Compound  Symmetry  System  Theory  Remark  E$_{surf}$ [J/m2]
SnAgCu$_{2}$(10$\bar{1}$2) surface  P6$_{3}$/mmc, no. 194  -  r²SCAN  -  0.92
Al$_{3}$PtZr$_{2}$(0001) surface  R$\bar{3}$m, no. 166  -  r²SCAN  -  1.96
Sc$_{2}$Se$_{2}$S(10$\bar{1}$) surface  C2/m, no. 12  -  r²SCAN  -  0.49
AlIrMg$_{2}$(111) surface  F$\bar{4}$3m, no. 216  -  r²SCAN  -  1.01
Ga$_{5}$CuSe$_{8}$(11$\bar{1}$) surface  C2, no. 5  -  r²SCAN  may be polar  0.49
Al$_{2}$CaSi$_{2}$(20$\bar{2}$1) surface  P$\bar{3}$m1, no. 164  -  r²SCAN  -  0.89
AgMg$_{2}$Nd(311) surface  Fm$\bar{3}$m, no. 225  -  r²SCAN  -  0.86
TlBe$_{2}$Hf$_{2}$(301) surface  P4/mbm, no. 127  -  r²SCAN  -  2.08
BaCa2O3  P-3m1  (10-11) surface  r²SCAN  -  0.64
BiCu16Al15Se16S16  C2  (201) surface  r²SCAN  -  0.50
Al$_{3}$CoLu$_{2}$(10$\bar{1}$2) surface  P6$_{3}$/mmc, no. 194  -  r²SCAN  -  1.65
Sc4Bi3Te  P63/mmc  (21-30) surface  r²SCAN+rVV10  -  1.00
Ti$_{2}$Hf$_{3}$Ge$_{3}$(10$\bar{1}$0) surface  P6$_{3}$/mcm, no. 193  -  r²SCAN  -  1.94
TaGdNaKO$_{5}$(111) surface  P4/nmm, no. 129  -  r²SCAN  -  0.73
Sb$_{4}$TeS$_{2}$(10$\bar{1}$1) surface  R$\bar{3}$m, no. 166  -  optB88-vdW  -  0.47
CrAl$_{3}$Zn$_{2}$O$_{8}$(02$\bar{2}$1) surface  R$\bar{3}$m, no. 166  -  r²SCAN  may be polar  1.94
Ga$_{2}$CoZr(101) surface  I4mm, no. 107  -  r²SCAN  -  1.87
Zr4PdGa  I422  (101) surface  r²SCAN  -  1.75
TaPt3  Pmmn  (011) surface  r²SCAN  -  2.40
Rb2TaNiSe4  Fddd  (10-1) surface  r²SCAN  -  0.15
CoTa$_{8}$Ti$_{7}$C$_{16}$(30$\bar{2}$) surface  P$\bar{1}$, no. 2  no spin  r²SCAN  -  1.66
Pb$_{3}$TlY$_{2}$(001) surface  Amm2, no. 38  -  r²SCAN  -  0.60
BeZn$_{3}$Se$_{4}$(102) surface  I$\bar{4}$2m, no. 121  -  r²SCAN+rVV10  -  0.58
HgAg$_{2}$SiTeSe$_{3}$(010) surface  Cm, no. 8  -  r²SCAN+rVV10  -  0.45
BiOS  I4/mmm  (102) surface  r²SCAN+D4  -  0.62
W$_{8}$LuBa$_{7}$O$_{32}$(103) surface  I$\bar{4}$, no. 82  -  r²SCAN  -  0.54
Ga$_{7}$AgBa$_{2}$(113) surface  P$\bar{4}$m2, no. 115  -  r²SCAN  -  0.81
BaAu2Bi2  P21/m  (11-2) surface  r²SCAN+rVV10  -  0.59
CaCu5-type Pt$_{5}$Sr(21$\bar{3}$0) surface  -  -  r²SCAN  -  1.64
RhFeNb$_{6}$(110) surface  Pm$\bar{3}$, no. 200  -  r²SCAN  -  2.83
Pd$_{5}$AgTe$_{8}$(311) surface  F$\bar{4}$3m, no. 216  -  r²SCAN  -  0.41
AuMg$_{2}$(013) surface  Pnma, no. 62  -  r²SCAN  -  0.95